First-principles data

Te on a lattice site next to Zn on a lattice site (Te_Si–Zn_Si) in diamond cubic Si (charge +1, spin 1/2, about Cs symmetry, nucleus: Si with 4 Si at 2.35 to 2.36 Å, 3.79 Å from the atom with the most spin, mean of 2 alike) was studied in r2SCAN on HSE06 geometries (remark: probably depends on the cell's size; the isotropic part lacks core polarization), where its isotropic HFCC of ²⁹Si equals -6.90 MHz and its A_dip(²⁹Si) (A∥ = A_iso + 2A_dip) equals -2.81 MHz.